According to r²SCAN+rVV10, the (111̄) facet of NaPrSnSe₃ (C2, #5) has a surface energy σ of 0.54 J m⁻². According to r2SCAN, the (101) facet of scheelite-type RbTcO₄ has a surface energy σ of 0.20 J m⁻². At the r2SCAN level, the (001) facet of GdCr₂SbO₆ (Pc, #7) shows a surface energy σ of 1.08 J m⁻². According to r²SCAN+U, the (001) facet of TiNb₄V₃O₁₀ (C2/c, #15) (remark: may be polar) has a surface energy σ of 2.17 J m⁻². At the r2SCAN level, the (110) facet of Ag₃Au₃In (Imm2, #44) shows a surface energy σ of 0.73 J m⁻². At the r2SCAN level, the (011) facet of LuBi₃O₆ (P2/c, #13) (remark: perhaps lowered by a distortion) shows a surface energy σ of 0.54 J m⁻². At the r2SCAN level, the (110) facet of wurtzite-derived MgGeN₂ (remark: may be polar) shows a surface energy σ of 2.10 J m⁻². According to r2SCAN, the (011̄2) facet of GaGeSiP (R3m, #160) (remark: may be polar) has a surface energy σ of 1.17 J m⁻². At the r²SCAN+rVV10 level, the (202̄1) facet of YRu₃B₂ (P6/mmm, #191) shows a surface energy σ of 2.61 J m⁻². According to r2SCAN, the (001) facet of CoNiSi (C2/m, #12) (remark: perhaps lowered by a distortion) has a surface energy σ of 2.01 J m⁻². At the r2SCAN level, the (211) surface of DyNiB4 (Pbam) (no spin) shows a surface energy σ of 1.94 J m⁻². At the r2SCAN level, the (210) surface of orthorhombic NiGe (Pnma) (no spin) shows a surface energy σ of 1.44 J m⁻². According to r2SCAN, the (118) facet of FeNi₂ (I4₁/amd, #141) has a surface energy σ of 2.40 J m⁻². According to r2SCAN, the (101) surface of YMnCo4 (I-4m2) has a surface energy σ of 1.93 J m⁻². At the r²SCAN+rVV10 level, the (112̄6) facet of CsLaCd₂Te₂S₂ (R3̄m, #166) (remark: perhaps lowered by a distortion) shows a surface energy σ of 0.44 J m⁻². At the r²SCAN+rVV10 level, the (211) surface of Ge4Re3Te3 (Im-3m) (remark: may be polar) shows a surface energy σ of 1.41 J m⁻². At the r2SCAN level, the (010) surface of GdAuO3 (Pbcm) shows a surface energy σ of 0.99 J m⁻². According to r2SCAN, the (331) surface of Li3Pd (Fm-3m) has a surface energy σ of 0.71 J m⁻². According to r2SCAN, the (100) facet of HfZrOsPdSb₂ (Pmm2, #25) has a surface energy σ of 1.85 J m⁻². At the r2SCAN level, the (001) facet of Ca₂Al₃Si₅ (Pm, #6) shows a surface energy σ of 0.78 J m⁻². At the r²SCAN+rVV10 level, the (010) facet of CsAu₅Ga₈ (Cmmm, #65) shows a surface energy σ of 0.34 J m⁻². According to r²SCAN+rVV10, the (100) facet of LuS₂ (P4/nmm, #129) (different surface termination) (remark: perhaps lowered by a distortion) has a surface energy σ of 1.06 J m⁻². According to r2SCAN, the (001) facet of HfPd₂Au₃ (P4/mmm, #123) has a surface energy σ of 0.84 J m⁻². According to r2SCAN, the (211) facet of CsGaBr₄ (Pna2₁, #33) has a surface energy σ of 0.08 J m⁻².